When the surface reaction HCOOH_ads → HCOO_ads + H_ads on Ru(0001) with 4.9 × 10¹⁴ cm⁻² of preadsorbed C2H5 (1.02 nm² of surface per periodic cell) is calculated with harmonic transition-state theory on r2SCAN+rVV10//rev-vdW-DF2 (remark: the same calculation in rev-vdW-DF2 missed its lab check on clean surfaces' barriers; the layer has a lower arrangement that the search missed; the search may have missed a lower arrangement of the layer), the log10 kf(200 °C) in s⁻¹ is 11.5, the log10 kf(300 °C) in s⁻¹ is 11.8, the log10 kf(400 °C) in s⁻¹ is 12.0 and the log10 of the site-normalized backward rate constant in s⁻¹ at unit coverages, 300 °C is -0.9.
We ran harmonic transition-state theory on RPBE//rev-vdW-DF2 on the reaction Rh(EtCp)(cod)* → Rh(EtCp)* + cod* on Rh(111) precovered with 5.7 NH per nm² (1.57 nm² cell, cod: 1,5-cyclooctadiene) (remark: the barrier may be too high, as the path starts above the reactants' lowest state; DFT didn't follow the whole path; may be too fast, as any rise to the separated fragments isn't counted; the reactant is unbound in this method, so this means little) and found that its log10 kf(200 °C) in s⁻¹ is -19.6, its log10 kf(300 °C) in s⁻¹ is -13.8 and its log10 kf(400 °C) in s⁻¹ is -9.8.
When the breakup of surface-bound Ir(CH2CHCH2)3 into adsorbed Ir(CH2CHCH2)2 and CH2CHCH2 fragments on the (111) face of iridium already carrying 3.7 NH per square nanometer (1.61 nm² of surface per periodic cell) is calculated with harmonic transition-state theory on rev-vdW-DF2 (remark: this method missed its lab check on clean surfaces' barriers; the layer rearranges into a lower form than its reference; counts from the reactant's rearranged layer; the top may be too high, as its layer is in a higher form than the reactant's; the search may have missed a lower arrangement of the layer; DFT didn't follow the whole path; the saddle is mainly another motion than the bond's breaking; may be too fast, as any rise to the separated fragments isn't counted), the log10 kf(200 °C) in s⁻¹ is 4.6, the log10 kf(300 °C) in s⁻¹ is 6.1 and the log10 kf(400 °C) in s⁻¹ is 7.2.